Relaxed structures from a DFT study of MoO2(acac)2 adsorbed on Mo(321) precovered with 5.4 CO per nm²

They can include metastable forms and reference structures, such as a clean host or a free molecule. Learned potentials proposed many of the starting structures, and made any amorphous part.

A slab (C9Mo99O9), relaxed in rev-vdW-DF2 with the first 45 atoms held:
117
Lattice="13.6343 0 0 -5.9991 12.2436 0 0 0 25" pbc="T T F"
Mo 0 0 6
Mo 2.363 1.36 6
Mo 4.727 2.721 6
Mo 7.09 4.081 6
Mo 9.453 5.442 6
Mo -1.818 6.802 6
Mo 0.545 8.162 6
Mo 2.909 9.523 6
Mo 5.272 10.883 6
Mo 9.271 0.291 6.841
Mo 11.635 1.652 6.841
Mo 0.364 3.012 6.841
Mo 2.727 4.373 6.841
Mo 5.09 5.733 6.841
Mo 7.453 7.093 6.841
Mo -3.818 8.454 6.841
Mo -1.454 9.814 6.841
Mo 0.909 11.175 6.841
Mo 4.908 0.583 7.683
Mo 7.272 1.943 7.683
Mo 9.635 3.304 7.683
Mo -1.636 4.664 7.683
Mo 0.727 6.025 7.683
Mo 3.09 7.385 7.683
Mo 5.454 8.745 7.683
Mo 7.817 10.106 7.683
Mo -3.454 11.466 7.683
Mo 0.545 0.875 8.525
Mo 2.909 2.235 8.525
Mo 5.272 3.595 8.525
Mo 7.635 4.956 8.525
Mo 9.998 6.316 8.525
Mo -1.272 7.677 8.525
Mo 1.091 9.037 8.525
Mo 3.454 10.397 8.525
Mo 5.817 11.758 8.525
Mo 9.817 1.166 9.366
Mo 12.18 2.526 9.366
Mo 0.909 3.887 9.366
Mo 3.272 5.247 9.366
Mo 5.636 6.608 9.366
Mo 7.999 7.968 9.366
Mo -3.272 9.328 9.366
Mo -0.909 10.689 9.366
Mo 1.454 12.049 9.366
Mo 3.098 0.102 10.184
Mo 5.457 1.45 10.219
Mo 7.824 2.811 10.206
Mo 10.177 4.171 10.211
Mo -1.096 5.532 10.159
Mo 1.273 6.91 10.187
Mo 3.643 8.271 10.231
Mo 6.009 9.629 10.182
Mo -5.26 10.994 10.223
Mo 12.39 0.419 11.022
Mo 5.829 4.481 11.004
Mo -3.083 7.201 11
Mo 1.097 1.795 11.104
Mo 3.49 3.149 11.061
Mo 8.2 5.853 11.071
Mo -0.708 8.593 11.075
Mo 1.653 9.938 11.053
Mo 3.996 11.314 11.105
Mo 7.994 0.71 11.909
Mo 10.41 2.053 11.923
Mo -0.904 3.431 11.91
Mo 1.494 4.785 11.895
Mo 3.853 6.173 11.885
Mo 6.218 7.489 11.904
Mo 8.56 8.889 11.9
Mo -2.7 10.191 11.915
Mo -0.331 11.591 11.925
Mo -0.559 6.387 12.605
Mo 3.633 0.951 12.702
Mo 8.369 3.678 12.736
Mo 10.789 5.064 12.736
Mo 4.312 9.156 12.744
Mo 6.56 10.525 12.732
Mo -4.635 11.877 12.739
Mo 6.044 2.357 12.764
Mo 1.853 7.808 12.765
Mo 1.65 2.703 13.534
Mo 4.041 3.956 13.52
Mo 6.288 5.34 13.548
Mo 8.765 6.648 13.53
Mo 4.538 12.233 13.485
Mo -2.613 8.057 13.565
Mo -0.192 9.304 13.604
Mo 12.96 1.274 13.686
Mo 2.179 10.727 13.705
Mo 8.573 1.444 14.295
Mo 1.946 5.689 14.255
Mo 6.747 8.236 14.3
Mo -2.188 10.94 14.302
Mo -0.334 4.254 14.373
C 9.281 4.808 14.445
C 0.15 7.268 14.364
Mo 5.853 0.254 14.469
C 4.361 2.087 14.459
Mo 10.645 3.021 14.502
Mo 4.131 7.054 14.487
C 2.977 9.023 14.532
Mo 8.77 9.761 14.494
C 7.487 11.639 14.476
C -0.979 2.332 15.295
C 6.111 6.239 15.268
C -2.868 8.966 15.264
C 1.811 11.785 15.287
O 0.293 6.408 15.393
O 4.685 1.558 15.599
O 9.538 4.347 15.633
O 7.797 11.164 15.643
O 3.176 8.457 15.668
O 7.501 0.499 16.076
O -1.34 3.238 16.125
O 5.816 7.177 16.081
O -3.167 9.914 16.068

A slab (C9Mo99O9), relaxed in rev-vdW-DF2 with the first 45 atoms held:
117
Lattice="13.6343 0 0 -5.9991 12.2436 0 0 0 25" pbc="T T F"
Mo 0 0 6
Mo 2.363 1.36 6
Mo 4.727 2.721 6
Mo 7.09 4.081 6
Mo 9.453 5.442 6
Mo -1.818 6.802 6
Mo 0.545 8.162 6
Mo 2.909 9.523 6
Mo 5.272 10.883 6
Mo 9.271 0.291 6.841
Mo 11.635 1.652 6.841
Mo 0.364 3.012 6.841
Mo 2.727 4.373 6.841
Mo 5.09 5.733 6.841
Mo 7.453 7.093 6.841
Mo -3.818 8.454 6.841
Mo -1.454 9.814 6.841
Mo 0.909 11.175 6.841
Mo 4.908 0.583 7.683
Mo 7.272 1.943 7.683
Mo 9.635 3.304 7.683
Mo -1.636 4.664 7.683
Mo 0.727 6.025 7.683
Mo 3.09 7.385 7.683
Mo 5.454 8.745 7.683
Mo 7.817 10.106 7.683
Mo -3.454 11.466 7.683
Mo 0.545 0.875 8.525
Mo 2.909 2.235 8.525
Mo 5.272 3.595 8.525
Mo 7.635 4.956 8.525
Mo 9.998 6.316 8.525
Mo -1.272 7.677 8.525
Mo 1.091 9.037 8.525
Mo 3.454 10.397 8.525
Mo 5.817 11.758 8.525
Mo 9.817 1.166 9.366
Mo 12.18 2.526 9.366
Mo 0.909 3.887 9.366
Mo 3.272 5.247 9.366
Mo 5.636 6.608 9.366
Mo 7.999 7.968 9.366
Mo -3.272 9.328 9.366
Mo -0.909 10.689 9.366
Mo 1.454 12.049 9.366
Mo 3.098 0.102 10.184
Mo 5.457 1.45 10.219
Mo 7.824 2.81 10.207
Mo 10.176 4.171 10.21
Mo -1.095 5.532 10.16
Mo 1.273 6.91 10.188
Mo 3.643 8.272 10.231
Mo 6.009 9.629 10.181
Mo -5.261 10.995 10.223
Mo 12.391 0.419 11.023
Mo 5.829 4.48 11.005
Mo -3.085 7.2 10.998
Mo 1.098 1.796 11.104
Mo 3.491 3.148 11.061
Mo 8.199 5.852 11.07
Mo -0.707 8.593 11.077
Mo 1.653 9.938 11.054
Mo 3.995 11.314 11.106
Mo 7.994 0.709 11.91
Mo 10.411 2.054 11.922
Mo -0.905 3.432 11.911
Mo 1.494 4.785 11.896
Mo 3.854 6.173 11.885
Mo 6.218 7.49 11.904
Mo 8.558 8.89 11.899
Mo -2.7 10.192 11.912
Mo -0.331 11.59 11.927
Mo -0.559 6.388 12.606
Mo 3.634 0.951 12.703
Mo 8.37 3.677 12.736
Mo 10.789 5.065 12.736
Mo 4.315 9.158 12.743
Mo 6.56 10.527 12.734
Mo -4.634 11.879 12.739
Mo 6.045 2.357 12.764
Mo 1.857 7.808 12.769
Mo 1.65 2.701 13.534
Mo 4.042 3.956 13.52
Mo 8.761 6.646 13.529
Mo 4.538 12.235 13.486
Mo 6.289 5.34 13.55
Mo -2.625 8.059 13.554
Mo -0.195 9.293 13.606
Mo 12.96 1.273 13.687
Mo 2.176 10.726 13.705
Mo 8.574 1.443 14.294
Mo 1.95 5.689 14.255
Mo 6.75 8.239 14.3
Mo -2.188 10.94 14.3
Mo -0.335 4.256 14.376
C 9.284 4.812 14.447
C 0.171 7.257 14.363
Mo 5.851 0.251 14.472
C 4.367 2.088 14.458
Mo 10.649 3.025 14.502
Mo 4.132 7.053 14.49
C 2.984 9.025 14.531
Mo 8.774 9.761 14.495
C 7.494 11.639 14.476
C -0.978 2.334 15.295
C 6.114 6.242 15.269
C -2.86 8.961 15.261
C 1.812 11.784 15.287
O 0.294 6.396 15.396
O 4.691 1.561 15.6
O 9.546 4.351 15.633
O 7.81 11.169 15.645
O 3.183 8.46 15.668
O 7.504 0.5 16.075
O -1.339 3.238 16.128
O 5.826 7.182 16.082
O -3.168 9.908 16.065

A slab (C9Mo99O9), relaxed in rev-vdW-DF2 with the first 45 atoms held:
117
Lattice="13.6343 0 0 -5.9991 12.2436 0 0 0 25" pbc="T T F"
Mo 0 0 6
Mo 2.363 1.36 6
Mo 4.727 2.721 6
Mo 7.09 4.081 6
Mo 9.453 5.442 6
Mo -1.818 6.802 6
Mo 0.545 8.162 6
Mo 2.909 9.523 6
Mo 5.272 10.883 6
Mo 9.271 0.291 6.841
Mo 11.635 1.652 6.841
Mo 0.364 3.012 6.841
Mo 2.727 4.373 6.841
Mo 5.09 5.733 6.841
Mo 7.453 7.093 6.841
Mo -3.818 8.454 6.841
Mo -1.454 9.814 6.841
Mo 0.909 11.175 6.841
Mo 4.908 0.583 7.683
Mo 7.272 1.943 7.683
Mo 9.635 3.304 7.683
Mo -1.636 4.664 7.683
Mo 0.727 6.025 7.683
Mo 3.09 7.385 7.683
Mo 5.454 8.745 7.683
Mo 7.817 10.106 7.683
Mo -3.454 11.466 7.683
Mo 0.545 0.875 8.525
Mo 2.909 2.235 8.525
Mo 5.272 3.595 8.525
Mo 7.635 4.956 8.525
Mo 9.998 6.316 8.525
Mo -1.272 7.677 8.525
Mo 1.091 9.037 8.525
Mo 3.454 10.397 8.525
Mo 5.817 11.758 8.525
Mo 9.817 1.166 9.366
Mo 12.18 2.526 9.366
Mo 0.909 3.887 9.366
Mo 3.272 5.247 9.366
Mo 5.636 6.608 9.366
Mo 7.999 7.968 9.366
Mo -3.272 9.328 9.366
Mo -0.909 10.689 9.366
Mo 1.454 12.049 9.366
Mo 3.094 0.095 10.221
Mo 5.468 1.459 10.176
Mo 7.807 2.825 10.209
Mo 10.179 4.188 10.229
Mo -1.089 5.542 10.182
Mo 1.277 6.908 10.219
Mo 3.643 8.262 10.173
Mo 6.006 9.624 10.204
Mo -5.26 10.982 10.209
Mo 12.372 0.4 10.999
Mo 3.478 3.115 11.018
Mo 8.214 5.855 11.04
Mo -0.698 8.585 11.026
Mo 1.109 1.774 11.07
Mo 5.834 4.513 11.079
Mo -3.087 7.229 11.098
Mo 1.639 9.947 11.083
Mo 4.032 11.316 11.052
Mo 8.031 0.694 11.914
Mo 10.379 2.096 11.897
Mo -0.881 3.405 11.9
Mo 1.464 4.803 11.892
Mo 3.819 6.115 11.893
Mo 6.218 7.494 11.914
Mo 8.543 8.878 11.898
Mo -2.673 10.219 11.919
Mo -0.347 11.609 11.943
Mo 3.702 0.988 12.72
Mo 10.846 5.08 12.741
Mo -0.533 6.424 12.731
Mo 1.902 7.776 12.732
Mo 4.182 9.096 12.669
Mo -4.719 11.85 12.735
Mo 6.032 2.365 12.812
Mo 8.402 3.729 12.756
Mo 6.576 10.508 12.767
Mo 12.822 1.255 13.538
Mo 1.668 2.571 13.526
Mo 3.934 4.021 13.547
Mo 6.324 5.461 13.497
Mo -2.56 8.131 13.476
Mo 2.215 10.795 13.531
Mo 4.58 12.104 13.523
Mo 8.747 6.65 13.701
Mo -0.12 9.374 13.689
Mo 8.575 1.485 14.284
Mo -0.355 4.147 14.3
Mo 4.346 6.89 14.321
Mo -4.514 9.618 14.284
C 2.223 0.752 14.442
C 4.843 10.215 14.445
Mo 0.264 12.199 14.445
Mo 10.653 2.958 14.494
C 9.393 4.845 14.493
Mo 1.692 5.662 14.497
C 0.406 7.514 14.482
Mo 6.43 8.448 14.456
Mo -2.467 11.167 14.494
C 6.435 2.289 14.706
C -0.986 2.155 15.26
C 3.699 4.902 15.263
C 8.377 7.716 15.281
C -0.532 10.325 15.327
O 2.48 0.286 15.627
O 5.139 9.642 15.579
O 9.675 4.336 15.654
O 0.705 7.041 15.655
O 6.827 1.831 15.807
O -1.294 3.079 16.084
O 3.374 5.851 16.064
O 8.038 8.677 16.063
O -0.861 11.238 16.157

A slab (C19H14Mo100O15), relaxed in rev-vdW-DF2 with the first 45 atoms held:
148
Lattice="13.6343 0 0 -5.9991 12.2436 0 0 0 27.5" pbc="T T F"
Mo 0 0 6
Mo 2.363 1.36 6
Mo 4.727 2.721 6
Mo 7.09 4.081 6
Mo 9.453 5.442 6
Mo -1.818 6.802 6
Mo 0.545 8.162 6
Mo 2.909 9.523 6
Mo 5.272 10.883 6
Mo 9.271 0.291 6.841
Mo 11.635 1.652 6.841
Mo 0.364 3.012 6.841
Mo 2.727 4.373 6.841
Mo 5.09 5.733 6.841
Mo 7.453 7.093 6.841
Mo -3.818 8.454 6.841
Mo -1.454 9.814 6.841
Mo 0.909 11.175 6.841
Mo 4.908 0.583 7.683
Mo 7.272 1.943 7.683
Mo 9.635 3.304 7.683
Mo -1.636 4.664 7.683
Mo 0.727 6.025 7.683
Mo 3.09 7.385 7.683
Mo 5.454 8.745 7.683
Mo 7.817 10.106 7.683
Mo -3.454 11.466 7.683
Mo 0.545 0.875 8.525
Mo 2.909 2.235 8.525
Mo 5.272 3.595 8.525
Mo 7.635 4.956 8.525
Mo 9.998 6.316 8.525
Mo -1.272 7.677 8.525
Mo 1.091 9.037 8.525
Mo 3.454 10.397 8.525
Mo 5.817 11.758 8.525
Mo 9.817 1.166 9.366
Mo 12.18 2.526 9.366
Mo 0.909 3.887 9.366
Mo 3.272 5.247 9.366
Mo 5.636 6.608 9.366
Mo 7.999 7.968 9.366
Mo -3.272 9.328 9.366
Mo -0.909 10.689 9.366
Mo 1.454 12.049 9.366
Mo 3.081 0.105 10.202
Mo 5.425 1.463 10.207
Mo 7.826 2.816 10.185
Mo 10.187 4.183 10.166
Mo -1.096 5.52 10.16
Mo 1.298 6.917 10.195
Mo 3.636 8.278 10.226
Mo 6.004 9.624 10.216
Mo -5.275 10.978 10.236
Mo 12.375 0.388 11.049
Mo 3.464 3.131 11.044
Mo -3.078 7.237 11.047
Mo -0.693 8.621 10.972
Mo 1.108 1.788 11.106
Mo 5.825 4.498 11.07
Mo 8.2 5.844 11.054
Mo 1.655 9.968 11.11
Mo 4.04 11.279 11.086
Mo 6.203 7.507 11.835
Mo 7.969 0.678 11.923
Mo 10.372 2.013 11.909
Mo -0.902 3.454 11.895
Mo 1.477 4.782 11.921
Mo 3.851 6.14 11.908
Mo 8.531 8.831 11.89
Mo -2.684 10.223 11.904
Mo -0.386 11.644 11.886
Mo -0.504 6.518 12.577
Mo 6.061 2.382 12.684
Mo 8.449 3.711 12.664
Mo 10.747 5.03 12.696
Mo -4.627 11.829 12.723
Mo 3.606 1.032 12.799
Mo 1.861 7.8 12.778
Mo 4.243 9.123 12.778
Mo 6.579 10.449 12.893
Mo 12.922 1.073 13.461
Mo 1.404 2.757 13.515
Mo 6.416 5.302 13.533
Mo -2.493 8.075 13.478
Mo 2.206 10.839 13.499
Mo 4.447 12.142 13.539
Mo 3.972 3.909 13.709
Mo 8.801 6.691 13.681
Mo -0.108 9.446 13.689
Mo 10.922 2.883 14.298
Mo 4.442 6.911 14.255
Mo -4.485 9.664 14.316
Mo 8.488 1.702 14.416
Mo 1.782 5.799 14.39
C 0.068 7.492 14.44
Mo -2.29 11.008 14.366
Mo 5.929 0.229 14.46
C 4.62 2.058 14.457
C 7.114 3.532 14.454
Mo 6.652 8.181 14.463
C -0.519 2.873 14.578
Mo -0.644 4.945 14.562
C 10.637 6.105 14.587
O 6.216 11.714 14.555
C 3.665 5.008 15.278
C 0.328 10.497 15.303
C 8.137 6.218 15.53
O 4.984 1.61 15.63
O 7.324 3.046 15.613
O -2.298 5.893 15.628
O 0.282 6.769 15.552
H 2.024 2.372 15.825
O -1.201 3.107 15.756
C 9.699 1.29 15.971
O 3.317 6.009 16.017
Mo 7.07 10.538 16.019
O 0.519 0.041 16.214
O 6.659 8.664 16.273
H 2.793 9.427 16.348
O -4.647 9.72 16.32
O 0.424 11.252 16.294
C -3.349 10.241 16.39
O 5.053 10.694 16.442
C 1.74 0.356 16.504
C -3.192 11.671 16.535
O 7.979 5.887 16.635
C 1.978 1.802 16.786
H -2.509 8.281 16.788
O 10.268 1.127 16.984
H -2.257 12.027 16.979
H -1.399 9.639 17.127
C -2.445 9.311 17.166
H 2.508 10.926 17.244
H 2.936 1.982 17.288
C 2.999 9.944 17.302
H 1.136 2.223 17.352
C 4.47 10.13 17.452
H 2.562 9.374 18.13
O 7.276 10.565 18.089
H -2.769 9.314 18.222
C 5.112 9.758 18.637
C 6.442 10.078 18.936
H 4.504 9.315 19.422
H 7.795 9.138 20.28
C 6.989 9.886 20.32
H 7.437 10.827 20.671
H 6.222 9.557 21.029

A slab (C19H14Mo100O15), relaxed in rev-vdW-DF2 with the first 45 atoms held:
148
Lattice="13.6343 0 0 -5.9991 12.2436 0 0 0 27.5" pbc="T T F"
Mo 0 0 6
Mo 2.363 1.36 6
Mo 4.727 2.721 6
Mo 7.09 4.081 6
Mo 9.453 5.442 6
Mo -1.818 6.802 6
Mo 0.545 8.162 6
Mo 2.909 9.523 6
Mo 5.272 10.883 6
Mo 9.271 0.291 6.841
Mo 11.635 1.652 6.841
Mo 0.364 3.012 6.841
Mo 2.727 4.373 6.841
Mo 5.09 5.733 6.841
Mo 7.453 7.093 6.841
Mo -3.818 8.454 6.841
Mo -1.454 9.814 6.841
Mo 0.909 11.175 6.841
Mo 4.908 0.583 7.683
Mo 7.272 1.943 7.683
Mo 9.635 3.304 7.683
Mo -1.636 4.664 7.683
Mo 0.727 6.025 7.683
Mo 3.09 7.385 7.683
Mo 5.454 8.745 7.683
Mo 7.817 10.106 7.683
Mo -3.454 11.466 7.683
Mo 0.545 0.875 8.525
Mo 2.909 2.235 8.525
Mo 5.272 3.595 8.525
Mo 7.635 4.956 8.525
Mo 9.998 6.316 8.525
Mo -1.272 7.677 8.525
Mo 1.091 9.037 8.525
Mo 3.454 10.397 8.525
Mo 5.817 11.758 8.525
Mo 9.817 1.166 9.366
Mo 12.18 2.526 9.366
Mo 0.909 3.887 9.366
Mo 3.272 5.247 9.366
Mo 5.636 6.608 9.366
Mo 7.999 7.968 9.366
Mo -3.272 9.328 9.366
Mo -0.909 10.689 9.366
Mo 1.454 12.049 9.366
Mo 3.085 0.101 10.194
Mo 5.436 1.462 10.205
Mo 7.835 2.817 10.192
Mo 10.207 4.195 10.212
Mo -1.084 5.539 10.23
Mo 1.284 6.907 10.196
Mo 3.631 8.274 10.205
Mo 5.997 9.618 10.206
Mo -5.283 10.976 10.222
Mo 12.367 0.376 11.016
Mo 3.465 3.123 11.031
Mo 8.206 5.846 11.033
Mo -3.075 7.231 11.034
Mo -0.706 8.604 11.015
Mo 1.106 1.784 11.084
Mo 5.833 4.486 11.062
Mo 1.641 9.967 11.11
Mo 4.034 11.274 11.076
Mo 6.192 7.5 11.817
Mo 7.979 0.676 11.931
Mo 10.391 2.002 11.92
Mo -0.886 3.453 11.921
Mo 3.858 6.123 11.893
Mo 8.527 8.838 11.866
Mo -2.7 10.257 11.875
Mo -0.384 11.649 11.895
Mo 1.48 4.774 11.95
Mo 6.07 2.392 12.684
Mo 8.473 3.72 12.678
Mo -0.509 6.527 12.699
Mo 1.888 7.783 12.719
Mo -4.634 11.823 12.706
Mo 3.609 1.027 12.794
Mo 10.772 5.018 12.802
Mo 4.243 9.118 12.758
Mo 6.566 10.426 12.873
Mo 12.905 1.007 13.414
Mo 1.468 2.672 13.513
Mo 6.409 5.287 13.524
Mo 8.743 6.691 13.528
Mo -2.542 8.049 13.492
Mo 2.225 10.844 13.493
Mo 4.439 12.104 13.546
Mo 3.944 3.921 13.694
Mo -0.137 9.525 13.681
Mo 4.442 6.881 14.242
Mo 10.939 2.87 14.3
Mo -4.503 9.653 14.311
Mo 8.502 1.716 14.419
C 4.584 2.059 14.45
Mo 6.656 8.15 14.435
Mo -2.324 11.009 14.371
Mo 5.924 0.265 14.468
C 7.114 3.528 14.453
Mo -0.387 4.749 14.544
Mo 1.787 5.816 14.537
C -0.416 2.661 14.613
C 0.865 7.947 14.61
O 6.221 11.677 14.553
C -1.802 6.601 14.681
C 3.752 4.968 15.31
C 0.045 10.529 15.369
C 8.595 6.128 15.478
O 4.948 1.626 15.629
O 7.32 3.036 15.613
O -1.097 3.06 15.721
O 1.001 7.389 15.73
O -1.516 6.031 15.768
C 9.735 1.296 15.956
H 1.996 2.332 15.955
Mo 7.05 10.491 16.026
O 3.424 5.914 16.104
O 6.63 8.598 16.246
H 2.727 9.517 16.231
O -4.678 9.669 16.317
O -5.505 12.226 16.289
C -3.379 10.179 16.407
O 5.03 10.665 16.401
O 0.223 11.244 16.368
C 1.718 0.292 16.563
O 8.606 5.809 16.593
C -3.212 11.607 16.56
H -2.582 8.21 16.818
C 1.967 1.729 16.892
O 10.336 1.137 16.952
H -2.275 11.951 17.007
H 2.479 11.016 17.144
C -2.509 9.235 17.202
H -1.457 9.542 17.194
C 2.923 10.011 17.199
H 2.932 1.881 17.39
C 4.398 10.125 17.393
H 1.137 2.129 17.49
H 2.431 9.445 17.999
O 7.207 10.451 18.101
H -2.865 9.243 18.247
C 4.997 9.723 18.589
C 6.334 9.986 18.919
H 4.354 9.3 19.358
H 7.592 8.949 20.284
C 6.839 9.751 20.312
H 7.344 10.657 20.676
H 6.037 9.471 21.004

A slab (C19H14Mo100O15), relaxed in rev-vdW-DF2 with the first 45 atoms held:
148
Lattice="13.6343 0 0 -5.9991 12.2436 0 0 0 27.5" pbc="T T F"
Mo 0 0 6
Mo 2.363 1.36 6
Mo 4.727 2.721 6
Mo 7.09 4.081 6
Mo 9.453 5.442 6
Mo -1.818 6.802 6
Mo 0.545 8.162 6
Mo 2.909 9.523 6
Mo 5.272 10.883 6
Mo 9.271 0.291 6.841
Mo 11.635 1.652 6.841
Mo 0.364 3.012 6.841
Mo 2.727 4.373 6.841
Mo 5.09 5.733 6.841
Mo 7.453 7.093 6.841
Mo -3.818 8.454 6.841
Mo -1.454 9.814 6.841
Mo 0.909 11.175 6.841
Mo 4.908 0.583 7.683
Mo 7.272 1.943 7.683
Mo 9.635 3.304 7.683
Mo -1.636 4.664 7.683
Mo 0.727 6.025 7.683
Mo 3.09 7.385 7.683
Mo 5.454 8.745 7.683
Mo 7.817 10.106 7.683
Mo -3.454 11.466 7.683
Mo 0.545 0.875 8.525
Mo 2.909 2.235 8.525
Mo 5.272 3.595 8.525
Mo 7.635 4.956 8.525
Mo 9.998 6.316 8.525
Mo -1.272 7.677 8.525
Mo 1.091 9.037 8.525
Mo 3.454 10.397 8.525
Mo 5.817 11.758 8.525
Mo 9.817 1.166 9.366
Mo 12.18 2.526 9.366
Mo 0.909 3.887 9.366
Mo 3.272 5.247 9.366
Mo 5.636 6.608 9.366
Mo 7.999 7.968 9.366
Mo -3.272 9.328 9.366
Mo -0.909 10.689 9.366
Mo 1.454 12.049 9.366
Mo 3.082 0.098 10.195
Mo 5.475 1.467 10.211
Mo 7.796 2.819 10.229
Mo 10.178 4.179 10.215
Mo -1.102 5.546 10.204
Mo 1.275 6.912 10.216
Mo 3.636 8.274 10.161
Mo 5.984 9.614 10.177
Mo -5.26 10.979 10.197
Mo 12.387 0.432 11.034
Mo 1.121 1.786 11.044
Mo 3.474 3.124 11.05
Mo -3.071 7.205 11.042
Mo 4.009 11.316 11.027
Mo 5.841 4.487 11.068
Mo 8.189 5.864 11.083
Mo -0.726 8.573 11.106
Mo 1.666 9.932 11.06
Mo 8.013 0.686 11.9
Mo 10.375 2.075 11.877
Mo -0.874 3.458 11.889
Mo 1.471 4.777 11.86
Mo 3.835 6.12 11.933
Mo 6.13 7.491 11.896
Mo 8.575 8.877 11.924
Mo -2.704 10.212 11.911
Mo -0.352 11.579 11.88
Mo 6.539 10.479 12.589
Mo 3.699 0.988 12.653
Mo -0.483 6.392 12.747
Mo 1.901 7.822 12.653
Mo 8.405 3.692 12.759
Mo 10.799 5.107 12.819
Mo 4.207 9.165 12.807
Mo -4.729 11.869 12.774
Mo 5.997 2.345 12.89
Mo 3.915 3.97 13.433
Mo 12.893 1.203 13.473
Mo 8.58 6.784 13.492
Mo 1.659 2.564 13.606
Mo -0.103 9.336 13.56
Mo 2.219 10.818 13.578
Mo 4.584 12.192 13.6
Mo 6.396 5.277 13.699
Mo -2.597 8.046 13.745
Mo 10.965 2.925 14.35
Mo -0.327 4.122 14.323
Mo -2.247 11.122 14.272
Mo 6.143 0.163 14.361
Mo 8.538 1.655 14.366
Mo 4.275 6.704 14.421
C 0.499 7.456 14.412
Mo -4.791 9.848 14.383
C 7.041 11.574 14.399
C 2.561 0.599 14.496
Mo 1.854 5.642 14.451
Mo 6.632 8.408 14.467
O 10.233 6.193 14.563
C 4.416 8.896 14.714
C 5.587 3.46 15.097
Mo 8.976 4.654 15.174
H 4.487 3.609 15.343
C -2.797 9.223 15.29
C 1.307 10.451 15.342
O 2.012 1.382 15.359
O 7.217 10.773 15.432
C 5.788 1.998 15.512
C 4.023 11.893 15.523
O 0.796 7.056 15.61
O 9.503 2.739 15.725
O 7.057 1.463 15.78
O 4.782 8.419 15.839
C 6.276 4.56 15.862
C 7.922 7.855 15.906
O -1.434 3.679 16.022
C 2.175 4.431 16.026
O -3.236 10.104 16.102
O 7.475 4.255 16.423
H 4.417 5.623 16.429
H 3.829 1.869 16.497
O 1.035 10.222 16.473
H -0.593 1.218 16.64
C 4.878 1.614 16.674
O 3.892 11.761 16.675
C 5.431 5.373 16.827
H 4.945 0.53 16.882
O 8.486 7.65 16.913
O 2.336 3.856 17.036
O 10.026 5.103 16.974
H 5.944 6.298 17.116
C -1.482 3.066 17.208
C -0.491 1.979 17.435
H 0.537 2.366 17.359
H 5.237 2.135 17.581
H 5.226 4.787 17.743
C 10.258 4.474 18.051
C 11.223 3.432 18.16
H -0.632 1.501 18.41
H 11.272 2.902 19.111
H 8.421 4.492 19.091
C 9.447 4.866 19.251
H 9.381 5.961 19.303
H 9.841 4.458 20.188
